[PBEsol] Fe2PdNi5 (Pbam, #55): net magnetization = 1.18 μ_B/atom
[PBEsol] D023 MnPd3 (I4/mmm), -2% biaxial strain in the (100) plane: net magnetization = 1.12 μ_B/atom
[HSE06] HfCrCN (P3m1, #156) (remark: not the ground state): net magnetization = 0.25 μ_B/atom
[HSE06] MoNi3 (R-3m, #166), on the lattice of MoPd3: net magnetization = 0.72 μ_B/atom
[LDA (VWN)] CrMnPt6 (P4/mmm, #123): net magnetization = 0.82 μ_B/atom
[r2SCAN] Fe10CoPd (C2/m, #12), +1% uniaxial strain along [010]: net magnetization = 2.49 μ_B/atom
[r2SCAN] In2NiFeF7 (Imm2, #44): net magnetization = 0.27 μ_B/atom
[r2SCAN] Mn7Pd9 (I4/mmm), at 3 GPa (remark: not the ground state): net magnetization = 2.02 μ_B/atom
[r2SCAN] Yb2Eu2Bi2O (I4/mmm) (remark: 4f moments left out): net magnetization = 2.00 μ_B/atom
[PBEsol+SOC] Mn2Hf2CSi2 (I4/mmm, #139): net magnetization = 0.24 μ_B/atom
[optB86b-vdW] Mn2ZnC (R-3m, #166): net magnetization = 1.04 μ_B/atom
[r2SCAN] Co7Pd (P-6m2, #187), +1% biaxial strain in the (10-10) plane, other dimensions held: net magnetization = 1.63 μ_B/atom